W2NbGeSi5 (space group I4mm) / RPBE / D(E) averaged from about 0.2 eV below to about 0.2 eV above EF: 0.214 states/eV per atom
NbTiMo2 (space group Fm-3m, cubic) / PBE / D(E) averaged from about 0.2 eV below to about 0.2 eV above EF: 1.089 states/eV per atom / ⟨vF⟩: 5.087 10⁵ m/s
hcp Ru / PBE / D(E) averaged from about 0.2 eV below to about 0.2 eV above EF: 0.814 states/eV per atom / ⟨vF⟩: 6.686 10⁵ m/s
NiSi (space group Pmmn, orthorhombic) / PBE / D(E) averaged from about 0.2 eV below to about 0.2 eV above EF: 0.274 states/eV per atom / ⟨vF⟩: 5.870 10⁵ m/s
RhCu (space group Cmmm, orthorhombic) / PBE / D(E) averaged from about 0.2 eV below to about 0.2 eV above EF: 1.302 states/eV per atom / ⟨vF⟩: 3.469 10⁵ m/s
HfNbTa2Mo4 (space group P4/mmm, tetragonal) / AM05 / D(E) averaged from about 0.2 eV below to about 0.2 eV above EF: 0.969 states/eV per atom
ordered Sn0.625Ge0.375 (space group P-43m, cubic) / r2SCAN (remark: doubtful) / D(E) averaged from about 0.2 eV below to about 0.2 eV above EF: 0.028 states/eV per atom
PdNi2 (space group C2/c, monoclinic), biaxially strained by +0.8% in the (010) plane / PBEsol / D(E) averaged from about 0.2 eV below to about 0.2 eV above EF: 1.621 states/eV per atom / degree of spin polarisation around EF: -80.90 % / highest spin moment of any atom: 0.787 μ_B / E(ε) − E(0): 1.672 meV atom⁻¹ / mean in-plane stress σ∥ (positive = tensile): 3.141 GPa
tetragonal LaC2, uniaxial [001] strain of +1.6%, laterally clamped / PBEsol / D(E) averaged from about 0.2 eV below to about 0.2 eV above EF: 0.343 states/eV per atom / ⟨vF⟩: 7.305 10⁵ m/s / E(ε) − E(0): 4.105 meV atom⁻¹ / uniaxial stress (+ tensile, − compressive): 5.394 GPa
η-AuSn4 (space group Ccce), +1% biaxial strain in the (001) plane, other dimensions held / PBEsol+D3(BJ) / D(E) averaged from about 0.2 eV below to about 0.2 eV above EF: 0.465 states/eV per atom
Li2AgIn (space group F-43m, cubic) / PBEsol / D(E) averaged from about 0.2 eV below to about 0.2 eV above EF: 0.316 states/eV per atom / ⟨vF⟩: 10.48 10⁵ m/s
WPt3 (space group I4/mmm, tetragonal) / LDA+SOC / D(E) averaged from about 0.2 eV below to about 0.2 eV above EF: 0.745 states/eV per atom / ⟨vF⟩: 3.768 10⁵ m/s
RuFe (space group Cmmm), at 4 GPa / PBEsol / D(E) averaged from about 0.2 eV below to about 0.2 eV above EF: 1.280 states/eV per atom / ⟨vF⟩: 3.632 10⁵ m/s / degree of spin polarisation around EF: 4.22 % / highest spin moment of any atom: 2.695 μ_B
Pt3NiSi4 (space group Pm, monoclinic), biaxially strained by -2% in the (010) plane / PBE / D(E) averaged from about 0.2 eV below to about 0.2 eV above EF: 0.267 states/eV per atom / E(ε) − E(0): 9.455 meV atom⁻¹ / mean in-plane stress σ∥ (positive = tensile): -5.355 GPa
CuAu-I-type PtMn / PBEsol (remark: not the ground state) / D(E) averaged from about 0.2 eV below to about 0.2 eV above EF: 0.586 states/eV per atom / ⟨vF⟩: 4.924 10⁵ m/s / degree of spin polarisation around EF: -10.32 % / G_VRH: 77.10 GPa / Young's modulus (Voigt–Reuss–Hill average): 201.8 GPa / elastic stiffness coefficient c11: 270.8 GPa
FeNi (space group Pm-3m, cubic) / revTPSS / D(E) averaged from about 0.2 eV below to about 0.2 eV above EF: 1.397 states/eV per atom / degree of spin polarisation around EF: -78.80 % / highest spin moment of any atom: 2.785 μ_B [lab value: Fe0.5Ni0.5 (alloy, Fm-3m): ordered moment = 2.6 μB (for Fe, neutron diffraction and magnetometry)]
Na6GeO (space group P-6m2, hexagonal) / PBEsol / D(E) averaged from about 0.2 eV below to about 0.2 eV above EF: 0.331 states/eV per atom
stannite Cu2MnSnSe4, sheared by +5.4% between the [001] and [100] axes / r2SCAN / D(E) averaged from about 0.2 eV below to about 0.2 eV above EF: 0.105 states/eV per atom / degree of spin polarisation around EF: 8.64 % / highest spin moment of any atom: 4.157 μ_B
L12 TiAl3 / PBEsol / D(E) averaged from about 0.2 eV below to about 0.2 eV above EF: 0.583 states/eV per atom / ⟨vF⟩: 5.115 10⁵ m/s / G_VRH: 74.34 GPa / Young's modulus (Voigt–Reuss–Hill average): 182.8 GPa / elastic stiffness coefficient c11: 196.7 GPa / elastic stiffness coefficient c12: 70.78 GPa [lab value: TiAl3 (tI8, I4/mmm): shear modulus = 93 GPa (polycrystal, average of single-crystal constants); TiAl3 (I4/mmm): Young's modulus = 215 GPa]
V2SnGe (space group Pmmm), at 8 GPa / PBEsol / D(E) averaged from about 0.2 eV below to about 0.2 eV above EF: 0.796 states/eV per atom / ⟨vF⟩: 3.731 10⁵ m/s
KGdIr2S6 (space group P4/mmm, tetragonal) / PW91+U / D(E) averaged from about 0.2 eV below to about 0.2 eV above EF: 0.890 states/eV per atom / degree of spin polarisation around EF: -1.21 %
InPbSi (space group P63/mmc, hexagonal), under 0.5 GPa pressure / PBE / D(E) averaged from about 0.2 eV below to about 0.2 eV above EF: 0.456 states/eV per atom
ScSe (space group Fm-3m, cubic), using the ScS cell parameters / PBE / D(E) averaged from about 0.2 eV below to about 0.2 eV above EF: 0.508 states/eV per atom / ⟨vF⟩: 7.464 10⁵ m/s
Ni4Mg3Si3 (space group Pm, monoclinic), using the Ni4Cd3Si3 cell parameters / LDA / D(E) averaged from about 0.2 eV below to about 0.2 eV above EF: 0.272 states/eV per atom
B2 InLa / WC / D(E) averaged from about 0.2 eV below to about 0.2 eV above EF: 0.616 states/eV per atom / ⟨vF⟩: 3.434 10⁵ m/s
HfNbCN (space group P3m1) / PBE / D(E) averaged from about 0.2 eV below to about 0.2 eV above EF: 0.174 states/eV per atom / ⟨vF⟩: 4.638 10⁵ m/s
TiPt2Se6 (space group P-3m1, trigonal), under uniaxial strain of -1.2% in the [1-100] direction / LDA / D(E) averaged from about 0.2 eV below to about 0.2 eV above EF: 0.260 states/eV per atom
hexagonal NiSe (space group P63/mmc) / PBE / D(E) averaged from about 0.2 eV below to about 0.2 eV above EF: 0.621 states/eV per atom / ⟨vF⟩: 4.467 10⁵ m/s
beta-ThNi2P2, biaxially strained by +0.75% in the (100) plane / r2SCAN / D(E) averaged from about 0.2 eV below to about 0.2 eV above EF: 0.418 states/eV per atom / E(ε) − E(0): 1.264 meV atom⁻¹ / mean in-plane stress σ∥ (positive = tensile): 1.810 GPa
HfNbCr2Mo4 (space group P4/mmm, tetragonal), using the HfNbW2Mo4 cell parameters / PBEsol (remark: doubtful: the average over energy may be far from the value at the Fermi level itself, and can even change the other way) / D(E) averaged from about 0.2 eV below to about 0.2 eV above EF: 0.739 states/eV per atom
SnGe6C (space group P3m1, trigonal) / LDA / D(E) averaged from about 0.2 eV below to about 0.2 eV above EF: 0.165 states/eV per atom
NbGe2Sb (space group R3m, rhombohedral) / PBE / D(E) averaged from about 0.2 eV below to about 0.2 eV above EF: 0.607 states/eV per atom / ⟨vF⟩: 3.304 10⁵ m/s